We ran r2SCAN+rVV10 on a (010)-oriented surface of MgZnSe$_{2}$ (magnesium zinc selenide) (No. 31) (outermost layer ZnSe, subsurface MgSe) and found that its computed surface gap is 2.49 eV.
When a (0001)-oriented surface of Bi$_{2}$Ge$_{2}$S$_{5}$ (No. 164) (outermost layer S, subsurface Bi) is calculated with r2SCAN+rVV10, the computed surface gap is 0.71 eV.
We ran DFT (r2SCAN) on a (100)-oriented surface of cubic MgO$_{6}$Sr$_{2}$W (outermost layer half a plane of Sr$_{2}$O$_{2}$, subsurface MgWO$_{4}$) and found that its computed surface gap is 3.17 eV.
We ran DFT (r2SCAN) on a (001)-oriented surface of alpha-PbO2-type F$_{2}$Mg (outermost layer F, subsurface Mg) and found that its computed surface gap is 7.06 eV.
We ran r2SCAN+rVV10 on the (10-4) surface of ReO2F3 (P21/c) (ending in OF (out of ReO2F2) over ReOF (out of ReO2F2) and F) and found that its computed surface gap is 4.10 eV.
When a (110)-oriented surface of Sr$_{2}$CoN$_{2}$ (strontium cobalt nitride) (No. 139) (outermost layer Sr$_{2}$CoN$_{2}$, subsurface Sr$_{2}$CoN$_{2}$) is calculated with DFT (r2SCAN), the computed surface gap is 0.70 eV.
When a (100)-oriented surface of Ag$_{2}$ZnZr$_{2}$F$_{14}$ (silver zinc zirconium fluoride) (No. 12) (outermost layer F (out of AgF$_{3}$), subsurface AgF$_{2}$ (out of AgF$_{3}$) and Zr) is calculated with DFT (r2SCAN), the computed surface gap is 0.75 eV.
When a (010)-oriented surface of Ba$_{2}$MnScS$_{5}$ (barium manganese scandium sulfide) (No. 36) (outermost layer S, subsurface S and Mn) is calculated with r2SCAN+rVV10, the computed surface gap is 0.00 eV.
We ran r2SCAN+U on a (001)-oriented surface of Al$_{2}$Ca$_{2}$HMnO$_{13}$Si$_{3}$ (No. 11) (outermost layer half a plane of Al, subsurface CaO) and found that its computed surface gap is 1.99 eV.
When a (110)-oriented surface of InNbF$_{6}$ (indium niobium fluoride) (No. 225) (outermost layer 2 F, subsurface InNbF$_{2}$) is calculated with DFT (r2SCAN), the computed surface gap is 2.68 eV.
When a (001)-oriented surface of SmEr$_{3}$S$_{6}$ (samarium erbium sulfide) (No. 11) (outermost layer S, subsurface Er) is calculated with DFT (r2SCAN) (remark: 4f levels left out), the computed surface gap is 1.36 eV.
When a (110)-oriented surface of RhTaO$_{4}$ (rhodium tantalum oxide) (No. 109) (outermost layer 2 O, subsurface RhTa) is calculated with DFT (r2SCAN), the computed surface gap is 0.84 eV.
When a (11-20)-oriented surface of La$_{11}$Mn$_{3}$C$_{18}$ (lanthanum manganese carbide) (No. 148) (outermost layer half a plane of La, subsurface 3 C) is calculated with DFT (r2SCAN), the computed surface gap is 0.00 eV.
We ran r2SCAN+rVV10 on the (10-1) surface of Sr6Se5S (C2/m) (ending in Sr6Se5S over Sr6Se5S) and found that its computed surface gap is 2.62 eV.
When a (100)-oriented surface of Rb$_{2}$ZrMo$_{3}$O$_{12}$ (rubidium zirconium molybdenum oxide) (No. 15) (outermost layer O, subsurface O and Rb) is calculated with DFT (r2SCAN), the computed surface gap is 4.02 eV.
When a (311)-oriented surface of double perovskite AlO$_{6}$Sr$_{2}$Ta (outermost layer half a plane of Ta, subsurface SrO$_{3}$) is calculated with DFT (r2SCAN), the computed surface gap is 3.44 eV.
We ran r2SCAN+rVV10 on a (100)-oriented surface of AsCrS$_{4}$ (No. 12) (outermost layer 2 S, subsurface CrAs) and found that its computed surface gap is 0.30 eV.
When a (001)-oriented surface of BaIn$_{2}$P$_{2}$ (barium indium phosphide) (No. 11) (outermost layer Ba, subsurface In) is calculated with r2SCAN+rVV10, the computed surface gap is 0.69 eV.
We ran r2SCAN+rVV10 on the (001) surface of Y2Se3 (Fddd) (ending in YSe2 over Y2Se2) and found that its computed surface gap is 1.64 eV.
We ran r2SCAN+U on a (111)-oriented surface of NiMnIn$_{2}$O$_{6}$ (nickel manganese indium oxide) (No. 14) (outermost layer 3 O, subsurface O) and found that its computed surface gap is 0.91 eV.
We ran r2SCAN+rVV10 on a (011)-oriented surface of CsCuBr$_{3}$ (cesium copper bromide) (No. 20) (outermost layer Br, subsurface Cu (out of CuBr), half a plane of Br, Br (out of CuBr) and Br) and found that its computed surface gap is 0.29 eV.
We ran r2SCAN+rVV10 on the (010) surface of C16H17ClO2Sn (Cc) (ending in H over H (out of HC), C2Cl (out of HC4Cl), H (out of H2C), C (out of HC2), HC, HC, HC (out of HC2), HC (out of H2C), O, H, HC2 (out of HC4Cl), H3C, C (out of HC), H and Sn) and found that its computed surface gap is 4.64 eV.
When the (121) surface of Al2GeO5 (Pnnm) (ending in Al (out of AlO) over 2 O (out of Al2Ge2O7), Al, O, Al2Ge2O5 (out of Al2Ge2O7), O (out of AlO) and O) is calculated with DFT (r2SCAN), the computed surface gap is 3.49 eV.
We ran DFT (r2SCAN) on a (100)-oriented surface of LaCuMgSe$_{3}$ (lanthanum copper magnesium selenide) (No. 11) (outermost layer Se, subsurface Mg) and found that its computed surface gap is 1.00 eV.
When a (210)-oriented surface of orthorhombic O$_{5}$TiY$_{2}$ (No. 62) (outermost layer 4 O, subsurface O) is calculated with DFT (r2SCAN), the computed surface gap is 3.86 eV.
We ran DFT (r2SCAN) on a (001)-oriented surface of LaN$_{5}$Si$_{3}$ (No. 19) (outermost layer N, subsurface LaSiN) and found that its computed surface gap is 2.84 eV.
We ran DFT (r2SCAN) on the (001) surface of MgHfN2 (I41/amd) (ending in N over MgHf) and found that its computed surface gap is 0.99 eV.
When a (131)-oriented surface of YSc$_{5}$N$_{6}$ (yttrium scandium nitride) (No. 12) (outermost layer YSc$_{5}$N$_{6}$, subsurface YSc$_{5}$N$_{6}$) is calculated with DFT (r2SCAN), the computed surface gap is 0.38 eV.
We ran DFT (r2SCAN) on a (130)-oriented surface of LaP$_{6}$Si$_{2}$ (No. 36) (outermost layer P (out of LaSiP$_{2}$), subsurface P, 3 P, LaSiP (out of LaSiP$_{2}$) and LaSiP) and found that its computed surface gap is 0.69 eV.
We ran r2SCAN+U on the (10-11) surface of MnSb2O6 (P-31m) (ending in O over O and Sb) and found that its computed surface gap is 1.74 eV.
We ran DFT (r2SCAN) on the (1 1 0) surface of CaTaO2N (Pmc2_1) (O termination above Ta, O and Ca2ON) and found that its computed surface gap is 2.01 eV.
We ran r2SCAN+rVV10 on a (10-1)-oriented surface of C$_{5}$H$_{4}$N$_{2}$O$_{5}$Pb (No. 14) (outermost layer H (out of CHN), subsurface half a plane of Pb$_{2}$H$_{2}$O$_{2}$, CN (out of CHN) and H$_{2}$O$_{2}$) and found that its computed surface gap is 2.79 eV.